{"formula": "monoclinic GeSi2O6", "sg": "C2, No. 5", "case": "ε_biax = +3% in the (001) plane", "xc": "DFT-PBEsol", "out-of-plane strain normal to (001) [%]": -1.130}